Q: What does HSE06 give for interstitial H at the interfaces of SiO2 on both polar surfaces of Al0.25Ga0.75N (SiO2/Al0.25Ga0.75N(000-1) (N face) interface 2, 4.8 Å into the Al0.25Ga0.75N, 1 N bonded at q = +1, 3 Al bonded at q = -1) (remark: one site in one model; this method missed its lab check)?
A: The 1H isotropic hyperfine interaction at the main spin-bearing atom, charge state 0 is 1111.3 MHz.

Q: What does HSE06 give for interstitial H near the interface of amorphous Al2O3 on ZnO(11-20) (5.5 Å from interface 1 on the ZnO side, binds 1 O when charged +1 and 3 Zn when charged -1) (remark: one site in one model; this method missed its lab check)?
A: The 1H isotropic hyperfine interaction at the main spin-bearing atom, charge state 0 is 1131.9 MHz.